Simulation summary

When monoclinic Rb₃Ac₂BiS₆ in C2/m, #12 is calculated with r2SCAN+rVV10 shifted to the HSE06 gap, the n(589 nm, E ⊥ ab) is 2.27, the refractive index n along [100] at λ = 589 nm is 2.43 and the index of refraction along b at a wavelength of 589 nm is 2.43.

When orthorhombic CsK₂HgCl₅ in Immm, #71 is calculated with r2SCAN+rVV10 shifted to the HSE06 gap, the refractive index n along [100] at λ = 589 nm is 1.79, the index of refraction along b at a wavelength of 589 nm is 1.72 and the refractive index along the c axis at 589 nm is 1.74.

We ran r2SCAN+rVV10 shifted to the HSE06 gap on monoclinic C₆H₁₀Ba₂O₁₂S₂ in P2₁/m, #11 and found that its n(589 nm) at 32° from c is 1.59, its n (λ = 589 nm, E at 36° to a) is 1.75 and its index of refraction along b at a wavelength of 589 nm is 1.85.

We ran r2SCAN shifted to the HSE06 gap on tetragonal Bi₄TaO₈Cl in P4/mmm, #123 and found that its n(E ⊥ c) at 589 nm is 2.56 and its refractive index along the c axis at 589 nm is 2.45.